{"formula": "LaTe", "sg": "Pm-3m", "xc": "LDA", "density of states within about 0.2 eV of the Fermi energy [states/eV per atom]": 0.919, "average electron speed at the Fermi level [10⁵ m/s]": 4.143, "Voigt–Reuss–Hill shear modulus [GPa]": 35.75, "Young's modulus (Voigt–Reuss–Hill average) [GPa]": 91.62, "E − E_rocksalt [meV per atom]": 93.08, "Poisson's ratio from the Hill-averaged bulk and shear moduli": 0.282}